At the PBE+D3 level, a neutral O vacancy in ordered Mg0.5Zn0.5O (space group #166) (28-atom cell, from the pure elements) (remark: doubtful: it includes the strain energy of another functional's geometry) shows an E_form of 5.45 eV.
At the PBEsol+D3(BJ) level, a neutral Ge antisite on the Si site (site 1 of 2) in ordered Ge0.25Si0.75O2 (space group #65) (24-atom cell, from the pure elements) (remark: doubtful: it includes the strain energy of another functional's geometry) shows an E_form of 2.93 eV.
According to r2SCAN+rVV10, a neutral O interstitial in NbV3O8 (space group Cmmm) (24-atom cell, from the pure elements) (remark: doubtful: it includes the strain energy of another functional's geometry) has an E_form of 0.69 eV.
According to MACE-MPA-0 (machine-learned potential), a neutral Ga vacancy in InGaAl2N4 (space group #6) (32-atom cell, from the pure elements) has an E_form of 6.53 eV.
According to MS2, a neutral Si antisite on the Nb site in NbSi2C3 (space group #156) (24-atom cell, from the pure elements) (remark: doubtful: it includes the strain energy of another functional's geometry) has an E_form of -0.63 eV.
At the MS2 level, a neutral Si vacancy in ordered Sn0.5Si0.5C (space group #115) (32-atom cell, from the pure elements) (remark: doubtful: it includes the strain energy of another functional's geometry) shows an E_form of 7.09 eV.
At the GGA-PBE level, a neutral O vacancy (site 4 of 6) in ordered Hf0.25Zr0.75O2 (space group #25) (24-atom cell, from the pure elements) shows an E_form of 5.78 eV.
At the SevenNet-l3i5 (machine-learned potential) level, the neutral In self-interstitial in Y2InN3 (space group #139) (30-atom cell, from the pure elements) shows an E_form of 5.17 eV.
At the SevenNet-0 (machine-learned potential) level, neutral interstitial Cu in zirconium disulfide (ZrS2) (space group #14) (24-atom cell, S-rich) shows an E_form of -0.20 eV.
According to MACE-MPA-0 (machine-learned potential), a neutral In vacancy in InAlO2 (space group P63/mmc) (32-atom cell, from the pure elements) has an E_form of 0.36 eV.
At the GGA-PBEsol level, a neutral W-on-Te antisite (site 4 of 4) in W3MoSe4Te4 (space group Pm) (24-atom cell, from the pure elements) (remark: doubtful: it includes the strain energy of another functional's geometry) shows an E_form of 4.02 eV.
According to PET-MAD-S 1.6 (machine-learned potential), a neutral Si vacancy in thorium monosilicide (ThSi) (space group #194) (32-atom cell, Si-rich) has an E_form of 1.94 eV.
At the PBE+D3(BJ) level, a neutral Se vacancy in ordered CdS0.5Se0.5 (space group #156) (36-atom cell, from the pure elements) (remark: doubtful: it includes the strain energy of another functional's geometry) shows an E_form of 2.59 eV.
According to rev-vdW-DF2, a neutral Mo antisite on the Se site (site 1 of 3) in ordered MoSe1.5Te0.5 (space group #156) (24-atom cell, from the pure elements) has an E_form of 4.91 eV.
At the PET-OMat-S (machine-learned potential) level, a neutral Zr vacancy in Zr2Ag (space group #139) (27-atom cell, Ag-rich) shows an E_form of 2.46 eV.
At the PBE+D3(BJ) level, a neutral S vacancy (site 6 of 8) in SnW2MoS8 (space group #156) (36-atom cell, from the pure elements) shows an E_form of 3.55 eV.
At the GGA-PBEsol level, the neutral B self-interstitial in α-boron (48-atom cell, from the pure elements) shows an E_form of 4.36 eV.
According to PET-OMat-S (machine-learned potential), neutral interstitial H in NiAl2 (space group #164) (27-atom cell, Ni-rich) has an E_form of 0.36 eV.
According to PET-OMAD-S (machine-learned potential), a neutral Sn antisite on the Ge site in GeSi3C3Sn (space group #156) (32-atom cell, from the pure elements) has an E_form of 0.65 eV.
According to PET-OMat-S (machine-learned potential), a neutral Ti vacancy in TiTaW (space group Imma) (36-atom cell, from the pure elements) has an E_form of 2.49 eV.
At the GGA-PBE level, a neutral C vacancy in SnCSi6 (space group P-42m) (32-atom cell, from the pure elements) shows an E_form of 0.47 eV.
At the PBE+D3(BJ) level, a neutral P vacancy (site 2 of 2) in Al6P5N (space group #157) (36-atom cell, from the pure elements) (remark: doubtful: it includes the strain energy of another functional's geometry) shows an E_form of 4.07 eV.
At the DFT-LDA level, a neutral Ge antisite on the Sn site (site 2 of 3) in Sn5Ge7 (space group #5) (24-atom cell, Sn-rich) (remark: doubtful: it includes the strain energy of another functional's geometry) shows an E_form of -0.02 eV.
According to PET-OMat-S (machine-learned potential), a neutral Rb vacancy (site 3 of 3) in Rb2Zr3OF12 (space group #166) (36-atom cell, from the pure elements) has an E_form of 5.49 eV.
According to PBE+D3(BJ), neutral interstitial Li in Zn2InGa3O8 (space group #166) (28-atom cell, from the pure elements) (remark: doubtful: it includes the strain energy of another functional's geometry) has an E_form of -0.23 eV.
According to PBE+D3(BJ), a neutral K vacancy in cubic perovskite potassium magnesium fluoride (35-atom cell, from the pure elements) (remark: doubtful: it includes the strain energy of another functional's geometry) has an E_form of 6.96 eV.
At the r²SCAN level, a neutral Ag vacancy in LaAgHf2O6 (space group #31) (40-atom cell, from the pure elements) (remark: doubtful: it includes the strain energy of another functional's geometry) shows an E_form of 1.24 eV.
According to vdW-DF-C09, a neutral Ti vacancy (site 2 of 2) in ordered Zr0.25Ti0.75Si2 (space group #38) (36-atom cell, from the pure elements) (remark: doubtful: it includes the strain energy of another functional's geometry) has an E_form of 3.13 eV.
At the GGA-PBEsol level, a neutral Ta vacancy in barium aluminum tantalate (Ba2AlTaO6) (space group #123) (40-atom cell, from the pure elements) shows an E_form of 15.10 eV.
At the PW91 level, a neutral Ti vacancy in TiNbRu2 (space group #225) (32-atom cell, from the pure elements) (remark: doubtful: it includes the strain energy of another functional's geometry) shows an E_form of 1.57 eV.
According to PET-OMat-S (machine-learned potential), a neutral La vacancy in La4Sb3 (space group I-43d) (28-atom cell, La-rich) has an E_form of 1.67 eV.
At the GGA-PBEsol level, a neutral Mg antisite on the Ga site (next to 4 Ga and 4 K) in K2Mg3Ga3 (space group #160) (32-atom cell, from the pure elements) shows an E_form of -0.05 eV.